First-principles data

## tetragonal Au1 Se4 Y5 (I4/m)
r²SCAN results
rigidity modulus: 43.3 GPa
E-modulus: 109 GPa
Poisson's ratio: 0.26
ρ: 6.48 g/cm^3
bulk modulus B: 75.0 GPa
universal elastic anisotropy index: 1.0